Computed values

crystal	system	functional	remark	result
amorphous InGaZnO4 of low density (5.24 g/cm³)	O atom (bonded to 3 In and 1 Zn; to 2 In and 2 Zn without the defect; 3.03 Å from the defect) at an O vacancy holding one H (charge -1; as H on metal; the missing O was bonded to 2 In and 1 Zn; nearest metals In at 1.6 Å, In at 1.8 Å, Zn at 2.2 Å, Zn at 2.6 Å and In at 3.4 Å)	LAK on r2SCAN geometries	such values missed their lab check; a learned potential made the glass; metals trap two of the electrons, and in HSE06 such forms are almost never as stable as charge +1	¹⁷O NMR quadrupolar coupling parameter C_Q 2.03 MHz
In-Ga-Zn oxide (amorphous, 1:2:1 metal atomic ratio)	O atom (bonded to 1 Ga and 2 Zn; 3.29 Å from the defect) at an O vacancy holding one H (charge +1; as H on metal; the missing O was bonded to 1 In, 2 Ga and 1 Zn; nearest metals Zn at 1.9 Å, In at 2.0 Å, Ga at 2.4 Å, Ga at 2.9 Å and Ga at 3.2 Å)	HSE06 on r2SCAN geometries	such values missed their lab check; a learned potential made the glass; includes a lasting rearrangement of the glass	¹⁷O NMR quadrupolar coupling parameter C_Q 4.56 MHz
In-Ga-Zn oxide (amorphous, 4:1:1 metal atomic ratio)	O atom (bonded to 2 In and 1 Ga at 1.81 to 2.28 Å), defect-free, quenched sample 2	HSE06 on r2SCAN geometries	such values missed their lab check; a learned potential made the glass	¹⁷O NMR quadrupolar coupling parameter C_Q 4.90 MHz
amorphous oxide of In and Zn in the atomic ratio 1:1	O atom (bonded to 1 In and 3 Zn; 2.78 Å from the defect) at an O vacancy holding one H (charge -1; as H on metal; the missing O was bonded to 3 In and 1 Zn; nearest metals In at 1.7 Å, In at 2.3 Å, In at 2.5 Å, In at 2.5 Å and Zn at 3.5 Å)	LAK on r2SCAN geometries	such values missed their lab check; a learned potential made the glass; it may ionize in a larger cell; metals trap two of the electrons, and in HSE06 such forms are almost never as stable as charge +1	¹⁷O NMR quadrupolar coupling parameter C_Q -1.63 MHz
In-Ga-Zn oxide (amorphous, 1:1:2 metal atomic ratio)	O atom (bonded to 3 In and 1 Ga; 2.74 Å from the defect) at an O vacancy holding two H (charge 0; as two H on metals; the missing O was bonded to 3 In and 1 Zn; nearest metals In at 2.1 Å, Zn at 2.3 Å, In at 2.5 Å, In at 2.6 Å and Zn at 3.4 Å)	HSE06 on r2SCAN geometries	such values missed their lab check; a learned potential made the glass; includes a lasting rearrangement of the glass	¹⁷O NMR quadrupolar coupling parameter C_Q 2.52 MHz
amorphous In-Ga-Zn oxide (In:Ga:Zn = 1:3:2)	O atom (bonded to 1 In, 1 Ga and 2 Zn at 1.93 to 2.32 Å), defect-free, quenched sample 1	LAK on r2SCAN geometries	such values missed their lab check; a learned potential made the glass	¹⁷O NMR quadrupolar coupling parameter C_Q -4.17 MHz
amorphous oxide of In and Ga in the atomic ratio 1:1	O atom (bonded to 4 In; 3.89 Å from the defect) at interstitial H (charge -1; as H on metal; nearest metals Ga at 1.6 Å, In at 1.8 Å, Ga at 3.3 Å, In at 3.3 Å and In at 3.5 Å)	r2SCAN	such values missed their lab check; a learned potential made the glass; usually not the lowest form at this charge; includes a lasting rearrangement of the glass	¹⁷O NMR quadrupolar coupling parameter C_Q -2.92 MHz; EFG asymmetry parameter η 0.09
In-Ga-Zn oxide (amorphous, 2:1:1 metal atomic ratio)	O atom (bonded to 2 Ga and 1 Zn at 1.86 to 1.95 Å), defect-free, quenched sample 4	LAK on r2SCAN geometries	such values missed their lab check; a learned potential made the glass	¹⁷O NMR quadrupolar coupling parameter C_Q 4.37 MHz
amorphous In-Zn oxide (In:Zn = 1:5)	O atom (bonded to 1 In and 4 Zn; 2.95 Å from the defect) at interstitial H (charge -1; as a hydroxyl; nearest metals Zn at 2.3 Å, Zn at 2.3 Å, In at 2.5 Å, Zn at 2.6 Å and Zn at 2.6 Å)	r2SCAN	such values missed their lab check; a learned potential made the glass; it may ionize in a larger cell; metals trap two of the electrons, and in HSE06 such forms are almost never as stable as charge +1; includes a lasting rearrangement of the glass; the sign means little, as η is near 1	¹⁷O NMR quadrupolar coupling parameter C_Q 1.53 MHz; EFG asymmetry parameter η 0.96
amorphous oxide of In and Zn in the atomic ratio 1:3	O atom (bonded to 2 In and 1 Zn at 1.93 to 2.14 Å), defect-free, quenched sample 2	r2SCAN with semicore states	such values missed their lab check; a learned potential made the glass	¹⁷O NMR quadrupolar coupling parameter C_Q 4.66 MHz
In-Ga-Zn oxide (amorphous, 10:1:1 metal atomic ratio)	O atom (bonded to 4 In at 2.13 to 2.25 Å), defect-free, quenched sample 1	HSE06 on r2SCAN geometries	such values missed their lab check; a learned potential made the glass; the sign means little, as η is near 1	¹⁷O NMR quadrupolar coupling parameter C_Q 2.79 MHz
In-Ga-Zn oxide (amorphous, 3:1:2 metal atomic ratio)	O atom (bonded to 4 In at 2.10 to 2.30 Å), defect-free, quenched sample 2	HSE06 on r2SCAN geometries	such values missed their lab check; a learned potential made the glass	¹⁷O NMR quadrupolar coupling parameter C_Q 1.51 MHz
amorphous oxide of In and Ga in the atomic ratio 1:5	O atom (bonded to 1 In and 3 Ga; 2.55 Å from the defect) at interstitial H (charge -1; as a hydroxyl; nearest metals Ga at 2.3 Å, Ga at 2.4 Å, In at 2.6 Å, Ga at 2.8 Å and Ga at 3.0 Å)	LAK on r2SCAN geometries	such values missed their lab check; a learned potential made the glass; metals trap two of the electrons, and in HSE06 such forms are almost never as stable as charge +1	¹⁷O NMR quadrupolar coupling parameter C_Q -2.56 MHz
In-Ga-Zn oxide (amorphous, 4:2:3 metal atomic ratio)	O atom (bonded to 1 In and 3 Zn; 3.00 Å from the defect) at interstitial H (charge +1; as a hydroxyl; nearest metals Zn at 2.2 Å, Zn at 2.6 Å, In at 2.6 Å, In at 2.7 Å and In at 2.8 Å)	r2SCAN	such values missed their lab check; a learned potential made the glass	¹⁷O NMR quadrupolar coupling parameter C_Q 2.32 MHz; EFG asymmetry parameter η 0.76
In₂O₃ with an amorphous structure	O atom (bonded to 4 In; 3.70 Å from the defect) at interstitial H (charge +1; as a hydroxyl; nearest metals In at 2.6 Å, In at 2.6 Å, In at 2.9 Å, In at 3.0 Å and In at 3.2 Å)	HSE06 on r2SCAN geometries	such values missed their lab check; a learned potential made the glass	¹⁷O NMR quadrupolar coupling parameter C_Q 2.78 MHz
In-Ga-Zn oxide (amorphous, 1:4:1 metal atomic ratio)	O atom (of a hydroxyl; neighbours Ga at 1.97 Å (which has 5 O), Ga at 2.03 Å (5 O); H at 0.976 Å; 0.98 Å from the defect) at interstitial H (charge +1; as a hydroxyl; nearest metals Ga at 2.5 Å, Ga at 2.5 Å, Ga at 2.7 Å, Ga at 2.7 Å and Ga at 2.8 Å)	LAK on r2SCAN geometries	such values missed their lab check; a learned potential made the glass	¹⁷O NMR quadrupolar coupling parameter C_Q -6.25 MHz; EFG asymmetry parameter η 0.45
In-Ga-Zn oxide (amorphous, 1:1:4 metal atomic ratio)	O atom (bonded to 2 In and 1 Zn; 2.29 Å from the defect) at an O vacancy (charge +2; the missing O was bonded to 1 In, 1 Ga and 2 Zn; nearest metals Zn at 1.7 Å, Zn at 2.1 Å, Ga at 2.3 Å, In at 2.7 Å and Zn at 3.1 Å)	HSE06 on r2SCAN geometries	such values missed their lab check; a learned potential made the glass	¹⁷O NMR quadrupolar coupling parameter C_Q 4.85 MHz
amorphous In-Zn oxide (In:Zn = 1:2)	O atom (bonded to 3 In; to 3 In and 1 Zn without the defect; 2.07 Å from the defect) at an O vacancy (charge +2; the missing O was bonded to 4 In; nearest metals In at 2.4 Å, In at 2.4 Å, In at 2.5 Å, In at 2.7 Å and Zn at 3.0 Å)	r2SCAN	such values missed their lab check; a learned potential made the glass; the structure isn't a minimum in HSE06	¹⁷O NMR quadrupolar coupling parameter C_Q 3.91 MHz; EFG asymmetry parameter η 0.38
amorphous oxide of In and Ga in the atomic ratio 1:2	O atom (bonded to 2 In and 1 Ga at 1.86 to 2.18 Å), defect-free, quenched sample 2	r2SCAN with semicore states	such values missed their lab check; a learned potential made the glass	¹⁷O NMR quadrupolar coupling parameter C_Q 5.33 MHz